HSE06+D3 run on Ti2PdS6 (P-1) finished: theoretical band gap = 1.10 eV
PBEsol+DMFT run on cubic MnPtCoSn (No. 216) finished: theoretical band gap = 0.00 eV
HSEsol run on trigonal Ta6PdSn (No. 143) finished: theoretical band gap = 0.00 eV
HSE06 hybrid DFT run on Hf3ZrAs4O2 (Amm2) finished: theoretical band gap = 0.00 eV
DFT-LDA run on tetragonal Cr8Ni (No. 139) finished: theoretical band gap = 0.00 eV
rVV10 run on TaS2 (Fmm2), started as Fmm2 finished: theoretical band gap = 0.00 eV
N12-SX run on trigonal AlGeTe3 (No. 162), constrained to the InGeTe3 lattice finished: theoretical band gap = 1.35 eV
DFT (PBEsol) run on rhombohedral Ca3NiTiO6 (No. 167), constrained to the Ca3NiMnO6 lattice finished: theoretical band gap = 0.93 eV
rev-vdW-DF2 run on monoclinic Lu2ScAlO6 (No. 12), under uniaxial strain of +3% in the [010] direction finished: theoretical band gap = 3.83 eV
ωB97X run on triclinic BaAg2SnSe3Te (No. 1) finished: theoretical band gap = 5.09 eV
DFT (PBEsol) run on delafossite AgInO2 (R-3m), -1% biaxial strain in the (11-20) plane finished: theoretical band gap = 0.29 eV; vs expt.: unstrained AgInO2 (α, delafossite, R-3m): band gap 1.9 eV
r2SCAN+SOC run on Ta3Cr2Mo4 (P-3m1), +1.5% uniaxial strain along [1-100] finished: theoretical band gap = 0.00 eV